Computed values

Si7C (R3), As substituting for C, 1 in 4
functional: GFN1-xTB (tight binding)
N(E) within ~0.4 eV of E_F: 0.232 states/eV per atom